| crystal | space group | method | result |
|---|---|---|---|
| Ba3Sn2O5S2 | P4/mmm | r2SCAN+rVV10 | energy separation to the next conduction band at the CBM 1.06 eV; minimum VB1–VB2 splitting over states near the VBM 0.00 eV; effective hole mass m$_{h}$* along the direction of smallest mass 0.64 m0; depth of the highest opposite-spin valence state below the valence band maximum 0.00 eV; separation ΔE between the top valence band and the next lower band at the hole band edge 0.00 eV |
| NH$_{4}$AlGeO$_{4}$ | Cc | r2SCAN | energy separation to the next conduction band at the CBM 2.04 eV; minimum VB1–VB2 splitting over states near the VBM 0.13 eV; effective hole mass m$_{h}$* along the direction of smallest mass 1.87 m0; highest hole effective mass in any crystal direction 13.84 m0; depth of the highest opposite-spin valence state below the valence band maximum 0.00 eV; separation ΔE between the top valence band and the next lower band at the hole band edge 0.22 eV |
| ScGaAl$_{2}$O$_{6}$ | Pna2$_{1}$ | r2SCAN | energy separation to the next conduction band at the CBM 0.83 eV; minimum VB1–VB2 splitting over states near the VBM 0.00 eV; effective hole mass m$_{h}$* along the direction of smallest mass 3.81 m0; highest hole effective mass in any crystal direction 6.70 m0; depth of the highest opposite-spin valence state below the valence band maximum 0.00 eV; separation ΔE between the top valence band and the next lower band at the hole band edge 0.03 eV |
| NaCd2InS4 | I-42m | r2SCAN | energy separation to the next conduction band at the CBM 2.03 eV; minimum VB1–VB2 splitting over states near the VBM 0.05 eV; effective hole mass m$_{h}$* along the direction of smallest mass 0.83 m0; highest hole effective mass in any crystal direction 1.14 m0; depth of the highest opposite-spin valence state below the valence band maximum 0.00 eV; separation ΔE between the top valence band and the next lower band at the hole band edge 0.12 eV |
| Ca$_{2}$Ga$_{3}$Si$_{3}$O$_{12}$F | P2$_{1}$/m | r2SCAN | energy separation to the next conduction band at the CBM 1.62 eV; minimum VB1–VB2 splitting over states near the VBM 0.00 eV; effective hole mass m$_{h}$* along the direction of smallest mass 2.34 m0; highest hole effective mass in any crystal direction 34.81 m0; depth of the highest opposite-spin valence state below the valence band maximum 0.00 eV; separation ΔE between the top valence band and the next lower band at the hole band edge 0.21 eV |
| cubic double perovskite Sr$_{2}$AlSbO$_{6}$ | - | r2SCAN | energy separation to the next conduction band at the CBM 2.94 eV; minimum VB1–VB2 splitting over states near the VBM 0.00 eV; effective hole mass m$_{h}$* along the direction of smallest mass 1.71 m0; highest hole effective mass in any crystal direction 1.71 m0; depth of the highest opposite-spin valence state below the valence band maximum 0.00 eV; separation ΔE between the top valence band and the next lower band at the hole band edge 0.00 eV |
| MgZn$_{3}$Se$_{4}$ | I$\bar{4}$2m | r2SCAN | energy separation to the next conduction band at the CBM 1.26 eV; minimum VB1–VB2 splitting over states near the VBM 0.00 eV; effective hole mass m$_{h}$* along the direction of smallest mass 0.80 m0; highest hole effective mass in any crystal direction 0.80 m0; depth of the highest opposite-spin valence state below the valence band maximum 0.00 eV; separation ΔE between the top valence band and the next lower band at the hole band edge 0.00 eV |
| Mg$_{4}$TiN$_{4}$ | P$\bar{1}$ | r2SCAN | energy separation to the next conduction band at the CBM 0.85 eV; minimum VB1–VB2 splitting over states near the VBM 0.09 eV; effective hole mass m$_{h}$* along the direction of smallest mass 1.72 m0; highest hole effective mass in any crystal direction 11.27 m0; depth of the highest opposite-spin valence state below the valence band maximum 0.00 eV; separation ΔE between the top valence band and the next lower band at the hole band edge 0.22 eV |